Computed values

rock salt Ga0.75Sc0.25N with B on 12.5% of the cation sites (stress-free, one quasi-random Ga30Sc12B6N48 cell) was studied in HSE06 on r2SCAN+rVV10 geometries (remark: this method missed its lab check), where its calculated band gap (counting any defect levels) equals 3.13 eV.

Zinc-site lithium paired with fluorine at an interstitial site in indium gallium zinc oxide (P2/m) (cation-ordered structure, lowest-energy configuration for each charge state) was studied in DD-r2SCAN (remark: the pair may not be bound; not checked against measurements), where its relaxation volume (charge -2, Fermi level at the valence band top) equals 4.8 Å³, its relaxation volume (charge -2, Fermi level at the conduction band bottom) equals -2.5 Å³, its slope of the formation energy with tensile biaxial strain in the (001) plane (charge -2, Fermi level at the valence band top) equals -270 meV/% and its slope of the formation energy with tensile strain under uniaxial stress along [100] (charge -2, Fermi level at the valence band top) equals -57 meV/%.

the formation of SiF$_3$(OP(O)(OH)$_2$) and HF from SiF$_4$ and H$_3$PO$_4$ in water (1 mol dm⁻³ in pure water, undissociated forms, no explicit solvent) was studied in PBE0-D3(BJ)/SMD//B3LYP-D4 (remark: checked against only a few measurements; the continuum hydrates HF too weakly), where its Gibbs energy of reaction at 25 °C equals 34.7 kJ/mol.

Within rev-vdW-DF2//r2SCAN+rVV10, the reaction TaCl5 → TaCl4* + Cl* at a full inhibitor layer of butanethiol (bound by BuSH → C4H9* + S* + ½ H2; 2.7 per nm²) on clean W(110) (supercell area of 1.48 nm²) (remark: not checked against measurements; other bonds change too; the inhibitors move aside, over an unknown barrier) is found to have a reaction energy (from the separated reactants to the adsorbed products) of -1.08 eV.

Within r2SCAN-D4//PBE0-D3(BJ), the gas-phase reaction B(OiPr)3 → BH(OiPr)2 + Me2CO (remark: not checked against measurements) is found to have a reaction enthalpy at 298 K of 172.7 kJ/mol.

An H atom (of a hydroxyl; nearest O at 0.976 and 1.77 Å; its O has Zn at 2.09 Å (which has 4 O), In at 2.24 Å (6 O), In at 2.26 Å (6 O)) at interstitial H (charge -1; as a hydroxyl; nearest metals Zn at 2.2 Å, Zn at 2.3 Å, In at 2.5 Å, In at 2.6 Å and In at 2.6 Å) in amorphous InZnO_x (In/Zn = 1/3) was studied in LAK on r2SCAN geometries (remark: such values missed their lab check, which had only other elements; a learned potential made the glass; it may ionize in a larger cell; metals trap two of the electrons, and in HSE06 such forms are almost never as stable as charge +1; includes a lasting rearrangement of the glass), where its quadrupole coupling C_Q of ²H equals 0.248 MHz and its field-gradient asymmetry η equals 0.03.

SrTiO$_3$ perovskite with 2 Sc on Ti sites and 1 oxygen vacancy per 8 f.u. (lowest-energy configuration found, zero stress, space group P1, pseudocubic axes with a ≤ b ≤ c) was studied in PBEsol on r2SCAN+rVV10 geometries (remark: not checked against measurements), where its mean Born effective charge of Ti along a equals 6.35 e, its mean Born effective charge of Ti along b equals 6.46 e, its mean Born effective charge of Ti along c equals 5.49 e, its mean Born effective charge of O along a equals -2.94 e, its mean Born effective charge of O along b equals -2.98 e and its mean Born effective charge of O along c equals -2.78 e.

Within r2SCAN, an O vacancy in the near-interface region of SiO$_2$ on polar-face 4H-SiC (depth 3.4 Å from interface 1 into amorphous SiO$_2$, 4H-SiC Si face (0001), site bonded to 2 Si) (remark: one site in one model; the same calculation in HSE06 missed its lab check) is found to have a transition level above valence band of 4H-SiC (+2/0) of 0.47 eV.

Within PBEsol, Th at the Ir/TiN coincidence phase boundary with (111) planes facing each other and Ti-terminated TiN (solute coverage 1 atom per 1.02 nm², 16:13 coincidence cell, 13.9° rotation, TiN strained 0.8% and 0.8%) (remark: not checked against measurements; an idealized interface, with no sites tried inside the TiN) is found to have a segregation energy from a substitutional site in bulk Ir (negative if bound) (most stable site) of -0.71 eV.

Within RPBE, the (30$\bar{3}$7) symmetric tilt boundary about the [1$\bar{2}$10] axis in hexagonal close-packed Ru (remark: the same calculation in r2SCAN missed its lab check) is found to have a grain boundary energy of 1.431 J/m².

Within transition-state theory on r2SCAN+rVV10, the reaction Si-H* + Mo(MeCp)(CO)2(NO) → Si-Mo(CO)2(NO)* + MeCpH (Mo(MeCp)(CO)2(NO) = dicarbonyl(methylcyclopentadienyl)(nitrosyl)molybdenum) on silicon (100) surface, 2×1 dimer reconstruction, with one hydrogen atom on each dimer atom (supercell area 1.18 nm², p$_{gas}$ = 10 Pa) (remark: this method missed its lab check on sticking probabilities; with estimated vibrations) is found to have a log10 of the net rate per site in s⁻¹, ignoring competing reactions (150 °C) of -20.3, a log10 of the net rate per site in s⁻¹, ignoring competing reactions (250 °C) of -16.6, a log10 of the net rate per site in s⁻¹, ignoring competing reactions (350 °C) of -14.1 and a log10 of the net rate per site in s⁻¹, ignoring competing reactions (450 °C) of -12.3.

Within transition-state theory on CCSD(T)//PBE0-D3(BJ) with Lindemann falloff, the gas-phase reaction AlH(CH3)Cl → Al(CH2)Cl + H2 (remark: the same calculation in ωB97M-V missed its lab check on main-group rates) is found to have a log10 of the rate constant in s⁻¹ (300 °C, in 100 Pa of N2) of -15.2.

Within rev-vdW-DF2, Ti(CH3CH(CH2)CH3)CpCl2 adsorbed on Al-terminated γ-TiAl(110) (remark: this method missed its lab check) is found to have a formation energy (against Ti(s), CH4(g), HCl(g) and H2(g)) of 3.69 eV.

Within r2SCAN+rVV10, polar orthorhombic Hf$_{0.5}$Zr$_{0.5}$O$_2$ (space group 29) with cation-site Al at 6.25% and compensating O vacancies on 1.56% of the O sublattice (biaxially strained (+2%) (111) film, single Hf$_{15}$Zr$_{15}$Al$_2$O$_{63}$ SQS, coherent polarization reversal, O-crossing path through Pbcm (cation planes traversed)) (remark: this method missed its lab check; real films switch at far lower fields) is found to have an intrinsic coercive field from the path's steepest slope (forward) of 14.0 MV/cm and an intrinsic coercive field from the path's steepest slope (backward) of 16.2 MV/cm.

An H atom (neighbours Ga at 1.61 Å (which has 3 O), In at 2.08 Å (5 O); nearest O at 2.65 and 2.67 Å) at an O vacancy holding one H (charge 0; as H on metal; the missing O was bonded to 2 In, 1 Ga and 1 Zn; nearest metals In at 1.9 Å, In at 2.0 Å, In at 2.6 Å, In at 2.8 Å and Ga at 3.4 Å) in a-InGaZnO (In:Ga:Zn = 2:3:1) was studied in LAK on r2SCAN geometries (remark: not checked against measurements; a learned potential made the glass; this form is never the stable one in HSE06), where its isotropic ¹H hyperfine coupling equals 9.5 MHz, its principal ¹H hyperfine value (smallest in size) equals 8.2 MHz, its principal ¹H hyperfine value (middle in size) equals 8.7 MHz and its principal ¹H hyperfine value (largest in size) equals 11.8 MHz.

the (201) twin boundary in C54 TiSi2 (with a the shortest axis and c the longest) was studied in r2SCAN (remark: not checked against measurements), where its work of separation equals 2.63 J/m².

Within PBEsol, polar orthorhombic Hf$_{0.5}$Zr$_{0.5}$O$_2$ (space group 29) with cation-site Gd at 6.25% and compensating O vacancies on 1.56% of the O sublattice (mechanically free, single Hf$_{15}$Zr$_{15}$Gd$_2$O$_{63}$ SQS, monodomain, long axis as 1, polarization as 3, sign of P taken from the fluorite reference) (remark: not checked against measurements) is found to have a piezoelectric constant e33 of -1.40 C/m², a piezoelectric constant e31 of -1.29 C/m², a piezoelectric constant e32 of -1.54 C/m², a piezoelectric constant e15 of -0.20 C/m² and a piezoelectric constant e24 of 0.69 C/m².

the cleavage of the acetylacetonate ligand from adsorbed AlH$_2$(acac) on Al/Co-terminated CoAl(110) (both fragments remaining adsorbed) (acac: acetylacetonate) was studied in optB88-vdW//rev-vdW-DF2 (remark: this method puts whole depositions too far uphill), where its reaction energy (each species adsorbed separately) equals 1.18 eV.

the surface reaction SiH$_2$N(C(CH$_3$)(NCH$_3$))(CH$_3$)(ads) → SiHN(C(CH$_3$)(NCH$_3$))(CH$_3$)(ads) + H(ads) on Cu(111) was studied in optB88-vdW//rev-vdW-DF2 (remark: the same calculation in rev-vdW-DF2 missed its lab check), where its activation barrier from the adsorbed reactant equals 0.64 eV.

the gas-phase dissociative ionization e⁻ + C5F10O → CF3CFC(O)CF3⁺ (rearranged) + CF3 + 2 e⁻ (parent molecule: perfluoro(3-methyl-2-butanone)) was studied in r2SCAN-D4//ωB97X-D3(BJ), where its thermochemical threshold energy at 0 K equals 13.15 eV.

Within HSE06 on r2SCAN geometries, an H atom (of a hydroxyl; nearest O at 0.980 and 1.80 Å; its O has In at 2.09 Å (which has 5 O), In at 2.17 Å (6 O)) at interstitial H (charge +1; as a hydroxyl; nearest metals Zn at 2.3 Å, In at 2.6 Å, In at 2.8 Å, In at 2.9 Å and Zn at 3.2 Å) in amorphous InZnO_x (In/Zn = 1/2) (remark: such values missed their lab check, which had only other elements; a learned potential made the glass) is found to have a quadrupole coupling C_Q of ²H of 0.244 MHz and a field-gradient asymmetry η of 0.10.

the unimolecular gas-phase decomposition of the rearranged TiH$_2$F monocation to TiH$_2$ + F⁺ was studied in ωB97M-V//ωB97X-D3(BJ) (remark: not checked against measurements), where its dissociation energy at 0 K equals 16.18 eV.

Within RPBE, a 2-atom Rh cluster on Mo(110) (lowest form found, unreacted with the surface) (remark: the same calculation in r2SCAN+rVV10 missed its lab check) is found to have a binding energy per atom against isolated adatoms (positive if bound) of 0.00 eV, an energy to detach one atom as an isolated adatom of 0.00 eV, an energy per atom relative to the bulk metal of -0.46 eV and a binding energy per atom against free atoms (positive if bound) of 5.45 eV.

Within HSE06, Na on Hf's site in monoclinic HfO2 (P21/c) (net spin 0 μB at charge -1 and 1 μB at charge -2) (remark: one charge is never the lowest (negative U); one vibration describes it poorly; from an extrapolated curve; such values missed their lab check) is found to have a Huang Rhys factor (charge -1, from the geometry of charge -2) of 49.